Computed values

[PBEsol] LaScCu4 (P6/mmm), (10-10) surface, 11.0 Å film: WF = 4.17 eV
[r2SCAN] Sc3NiCu2 (Cmmm), (010) surface, 20.2 Å film: WF = 3.51 eV
[HSE06] tetragonal Fe-Pt-Pd-Ni compound Fe5Pt2PdNi2 (P4/mmm, no. 123), (110) slab, 5.6 Å thick film: WF = 4.61 eV
[LDA] hexagonal calcium zinc germanide CaZnGe (P-62m, no. 189), (10-10) slab, 17.9 Å thick film: WF = 2.82 eV
[r2SCAN] tetragonal zirconium niobium nitride ZrNb2N (P4/nmm, no. 129), (100) slab, 6.6 Å thick film: WF = 3.45 eV
[PBEsol] Ag2Cu2TeO6, (010) film, about 9 Å thick (on the ordered crystal's own axes) (remark: not the ground state): WF = 5.22 eV
[r2SCAN+SOC] TiGe (Cmcm), (001) surface, 5.5 Å film: WF = 4.06 eV
[HISS] monoclinic TaTe2Br2 (C2/m, no. 12), (110) slab, 11.1 Å thick film: WF = 5.52 eV
[HSE06] trigonal Co-Ag compound CoAg (P3m1, no. 156), (11-20) slab, 4.0 Å thick film (remark: doubtful: the cells may be in different spin or electronic states, so their differences needn't come from the stated change): WF = 3.99 eV
[WC] trigonal Co-Pd compound CoPd (P-3m1, no. 164), (10-10) slab, 6.8 Å thick film: WF = 4.80 eV
[r2SCAN+SOC] tetragonal niobium zinc silicide Nb4ZnSi (P4/mcc, no. 124), (101) slab, 3.9 Å thick film: WF = 4.11 eV
[PBEsol] NbW3Mo8 (Cmmm), (010) surface, 9.4 Å film: WF = 4.21 eV
[HSEsol] orthorhombic Ti-In compound TiIn (Pmma, no. 51), (100) slab, 9.7 Å thick film: WF = 4.28 eV
[PBEsol] rhombohedral Au-Cu compound Au3Cu (R-3m, no. 166), (10-10) slab, 8.2 Å thick film: WF = 5.15 eV
[r2SCAN+SOC] rhombohedral Sr-Ca compound Sr3Ca5 (R-3m, no. 166), (11-20) slab, 10.0 Å thick film: WF = 2.70 eV
[HSE06] orthorhombic Mg-Pd-Zn compound MgPd6Zn5 (Cmmm, no. 65), (010) slab, 12.3 Å thick film: WF = 4.19 eV
[EV93] orthorhombic palladium gold indium antimonide Pd6Au3In2Sb (Immm, no. 71), (001) slab, 19.3 Å thick film: WF = 4.09 eV
[PBEsol] GeSSe, As incorporated on the Se sublattice (As(Se)) in a sheet, 8.33% As doping (remark: doubtful): WF = 4.04 eV
[LDA] monoclinic La-Ag-Zn compound LaAg5Zn7 (C2, no. 5), (100) slab, 13.7 Å thick film: WF = 4.47 eV
[LDA] orthorhombic Fe-Co-Al compound FeCo5Al6 (Cmmm, no. 65), (010) slab, 12.0 Å thick film: WF = 5.06 eV
[r2SCAN] tetragonal La-Y-Ag compound LaY4Ag (P4/mmm, no. 123), (101) slab, 10.4 Å thick film: WF = 2.99 eV
[BLYP] ZrIrPtZn (I-4m2), (100) surface, 8.2 Å film: WF = 3.38 eV
[r2SCAN] BaPdSbO6 (P312), (11-20) surface, 7.9 Å film: WF = 6.60 eV
[LDA] Ir-Au-Sn compound IrAuSn4, (101)-oriented slab, ≈11-Å-thick layer, film plane {111} in the underlying cubic frame, outermost Sn exchanged for Pb: WF = 3.88 eV